Simulation summary

clean m-HfO2(-111), surface Hf atom (bonded to 6 O, and to F of the adsorbate; 1.2 Å below the adsorbate-free surface's top heavy atom) beside intact adsorbed SF6, coverage 0.76 per nm²
functional: r²SCAN ΔSCF on r²SCAN+rVV10 geometries
remark: its lab check passed, but had no case like this; less sure for a transition metal in a compound
Hf 4f7/2 binding energy shift relative to the substrate peak: 0.28 eV
ΔBE_initial(Hf 4f7/2) vs. substrate peak: 0.20 eV
core-hole screening contribution to the Hf 4f7/2 BE shift relative to the substrate signal: 0.08 eV